According to DFT (r2SCAN), BaSrAu2 (P4/mmm) has an atomic volume of 30 Å3/atom.
At the hybrid DFT (HSE06) level, Cd₂Hg₃S₃Se₂ (Imm2, orthorhombic) ((001) plane strained biaxially by -2.4%) shows an atomic volume of 27 Å3/atom.
At the hybrid DFT (HSE06) level, NbW5V2 (I4/mmm) shows a frequency of the lowest Γ-point optical mode (negative values denote imaginary frequencies) of 143.9 cm-1.
According to DFT (PBEsol), Ga3PAs2 (I-4m2) (+2.4% biaxial strain in the (001) plane) has a frequency of the lowest Γ-point optical mode (negative values denote imaginary frequencies) of 73.87 cm-1, an average κL at 300 K of 27.94 W/(m·K), a 300 K lattice thermal conductivity (LTC) transverse to the c axis of 31.07 W/(m·K) and an average κL at 300 K (isotopically pure) of 28.45 W/(m·K).
At the hybrid DFT (HSE06) level, Ba₂FeAgO₆ (Fm-3m, cubic) (remark: not the ground state) shows a formation energy of -1.4 eV atom⁻¹.
According to SOGGA, Zr4PdAu (P4/mmm) has a formation energy of -0.5 eV atom⁻¹.
At the DFT (LDA) level, ZrSeTe (C2/m, monoclinic) (uniaxially strained by +1.6% along [100], zero transverse strain) shows an electronic density of states near the Fermi level (within about 0.2 eV) of 0.169 states/eV per atom.
According to WC, ZnAl₂O₄ spinel (uniaxially strained by -2.25% along [110], zero transverse strain) has an energy difference ΔE with respect to the unstrained lattice of 5.453 meV/atom and a uniaxial tensile stress (negative in compression) of -8.188 GPa.